Crystal	Space group	Theory	Remark	Result	measured
YNbO4 (yttrium niobate)	P21	MACE-MPA-0 (machine-learned potential)	-	shear modulus (Hill average) 63.27 GPa; Young's modulus (Hill average) 163.2 GPa; Poisson's ratio (Hill average) 0.289; longitudinal speed of sound in a polycrystal 6.270 km/s; transverse speed of sound in a polycrystal 3.414 km/s; elastic Debye temperature 488.1 K	-
Mg3Ag5	C222	PET-OMAD-S (machine-learned potential)	-	shear modulus (Hill average) 27.39 GPa; Young's modulus (Hill average) 73.63 GPa; highest zone-centre vibration of the computed cell 281.7 cm⁻¹; Poisson's ratio (Hill average) 0.344; longitudinal speed of sound in a polycrystal 3.958 km/s; transverse speed of sound in a polycrystal 1.930 km/s	-
Mg2SnPBr3	P4/mmm	MACE-MPA-0 (machine-learned potential)	-	shear modulus (Hill average) 19.17 GPa; Young's modulus (Hill average) 48.66 GPa; elastic constant C11 82.47 GPa; elastic constant C12 19.63 GPa; elastic constant C13 16.09 GPa; elastic constant C33 54.82 GPa	-
zinc-blende aluminum nitride	-	SevenNet-l3i5 (machine-learned potential)	-	shear modulus (Hill average) 112.4 GPa; Young's modulus (Hill average) 285.2 GPa; elastic constant C11 285.6 GPa; elastic constant C12 165.3 GPa; elastic constant C44 170.8 GPa; Poisson's ratio (Hill average) 0.269	AlN (P63mc): shear modulus = 137 GPa (ceramic, 298 K, hot-pressed), Young's modulus = 350 GPa (typical value), Poisson's ratio = 0.24 (ceramic, 298 K, hot-pressed)
ordered In0.25Ga0.75As0.75Sb0.25	Cm	DFT-PBEsol	-	shear modulus (Hill average) 33.11 GPa; Young's modulus (Hill average) 83.79 GPa; Poisson's ratio (Hill average) 0.265; Vickers hardness (empirical estimate) 4.999 GPa; longitudinal speed of sound in a polycrystal 4.358 km/s; transverse speed of sound in a polycrystal 2.463 km/s	-
ordered Cd0.125Hg0.125Zn0.75Se	Cm	SevenNet-0 (machine-learned potential)	-	shear modulus (Hill average) 18.00 GPa; Young's modulus (Hill average) 48.41 GPa; highest zone-centre vibration of the computed cell 208.8 cm⁻¹; energy of mixing from CdZn3Se4 and HgZn3Se4 in the P3m1 structure 0.584 meV/atom	-
ordered Sn0.5Si0.5C	P3m1	PET-OMAD-S (machine-learned potential)	-	shear modulus (Hill average) 108.3 GPa; Young's modulus (Hill average) 266.1 GPa; elastic constant C11 314.8 GPa; elastic constant C12 93.62 GPa; elastic constant C13 65.67 GPa; elastic constant C33 390.5 GPa	-
Au3CuSn4	P2/m	PET-OMAD-S (machine-learned potential)	-	shear modulus (Hill average) 24.50 GPa; Young's modulus (Hill average) 67.07 GPa; Poisson's ratio (Hill average) 0.369	-
Mo3Ni2	C2/m	PET-OMat-S (machine-learned potential)	-	shear modulus (Hill average) 88.42 GPa; Young's modulus (Hill average) 235.2 GPa; highest zone-centre vibration of the computed cell 261.8 cm⁻¹; Poisson's ratio (Hill average) 0.330; longitudinal speed of sound in a polycrystal 5.960 km/s; transverse speed of sound in a polycrystal 3.002 km/s	-
LiNbO3-type manganese metastannate	-	rigid-ion Morse (force field)	not the ground state	shear modulus (Hill average) 90.34 GPa; Young's modulus (Hill average) 229.5 GPa; elastic constant C11 285.6 GPa; elastic constant C12 104.5 GPa; elastic constant C13 114.7 GPa; elastic constant C33 258.6 GPa	-
CsAlS2	C2/c	SevenNet-l3i5 (machine-learned potential)	-	shear modulus (Hill average) 6.04 GPa; Young's modulus (Hill average) 15.56 GPa; highest zone-centre vibration of the computed cell 488.0 cm⁻¹; Poisson's ratio (Hill average) 0.287; longitudinal speed of sound in a polycrystal 2.670 km/s; transverse speed of sound in a polycrystal 1.458 km/s	-
HfZrTiNi3Sn3	Cm	SevenNet-0 (machine-learned potential)	-	shear modulus (Hill average) 33.00 GPa; Young's modulus (Hill average) 90.75 GPa; highest zone-centre vibration of the computed cell 209.2 cm⁻¹; energy of mixing from HfZr2Ni3Sn3 and HfTi2Ni3Sn3 in the Imm2 structure 5.827 meV/atom	-
chalcopyrite BeSiAs2	I-42d	DFT (r2SCAN)	-	shear modulus (Hill average) 63.45 GPa; Young's modulus (Hill average) 152.3 GPa; elastic constant C11 147.0 GPa; elastic constant C12 52.66 GPa; elastic constant C13 53.20 GPa; elastic constant C33 149.4 GPa	-
LaTaN2F2	Cmc21	SevenNet-l3i5 (machine-learned potential)	-	shear modulus (Hill average) 32.52 GPa; Young's modulus (Hill average) 85.22 GPa; Poisson's ratio (Hill average) 0.310; longitudinal speed of sound in a polycrystal 4.082 km/s; transverse speed of sound in a polycrystal 2.141 km/s; elastic Debye temperature 288.7 K	-
ordered Al0.25Ga0.75Sb	P-43m	PBE+D3	-	shear modulus (Hill average) 30.61 GPa; Young's modulus (Hill average) 76.65 GPa; energy of mixing from GaSb and AlSb in the F-43m structure 3.120 meV/atom; Poisson's ratio (Hill average) 0.252; Vickers hardness (empirical estimate) 4.622 GPa; longitudinal speed of sound in a polycrystal 4.279 km/s	-
Co4AlFe3	Im-3m	EAM (force field)	-	shear modulus (Hill average) 67.26 GPa; Young's modulus (Hill average) 178.1 GPa; energy of mixing from CoFe and CoAl in the Pm-3m structure -64.09 meV/atom	-
ordered Mg0.2Cd0.6Hg0.2Te	Imm2	MACE-MPA-0 (machine-learned potential)	-	shear modulus (Hill average) 12.41 GPa; Young's modulus (Hill average) 33.14 GPa	-
ordered TiNiSn0.5Si0.5	Pmn21	PET-OMat-S (machine-learned potential)	-	shear modulus (Hill average) 53.74 GPa; Young's modulus (Hill average) 142.7 GPa; highest zone-centre vibration of the computed cell 400.2 cm⁻¹	-
Ti4CoAl7	Pmmm	MACE-MPA-0 (machine-learned potential)	not the ground state	shear modulus (Hill average) 74.49 GPa; Young's modulus (Hill average) 188.6 GPa; Poisson's ratio (Hill average) 0.266	-
B1 calcium selenide	-	DFT (r2SCAN)	-	shear modulus (Hill average) 36.83 GPa; Young's modulus (Hill average) 89.23 GPa; elastic constant C11 115.3 GPa; elastic constant C12 19.60 GPa; elastic constant C44 30.89 GPa; Poisson's ratio (Hill average) 0.211	-
V2TaNbO8	C222	SevenNet-l3i5 (machine-learned potential)	-	shear modulus (Hill average) 40.89 GPa; Young's modulus (Hill average) 111.9 GPa; highest zone-centre vibration of the computed cell 817.1 cm⁻¹; energy of mixing from VNbO4 and VTaO4 in the I-4m2 structure -0.296 meV/atom; Poisson's ratio (Hill average) 0.368; longitudinal speed of sound in a polycrystal 6.004 km/s	-
Al3BAs4	P-43m	DFT-PBE	-	shear modulus (Hill average) 48.74 GPa; Young's modulus (Hill average) 120.8 GPa; highest zone-centre vibration of the computed cell 509.1 cm⁻¹; energy of mixing from BAs and AlAs in the F-43m structure 132.8 meV/atom; Poisson's ratio (Hill average) 0.239; Vickers hardness (empirical estimate) 7.359 GPa	-
Pt3Pd2	R-3m	EAM (force field)	-	shear modulus (Hill average) 63.88 GPa; Young's modulus (Hill average) 177.6 GPa; elastic constant C11 378.2 GPa; elastic constant C12 232.7 GPa; elastic constant C13 212.7 GPa; elastic constant C33 356.7 GPa	-
CuAu-ordered Al0.5Ga0.5As	P-4m2	DFT-PBEsol	-	shear modulus (Hill average) 40.49 GPa; Young's modulus (Hill average) 102.2 GPa; energy of mixing from AlAs and GaAs in the F-43m structure 3.242 meV/atom; Poisson's ratio (Hill average) 0.263; longitudinal speed of sound in a polycrystal 5.316 km/s; transverse speed of sound in a polycrystal 3.016 km/s	-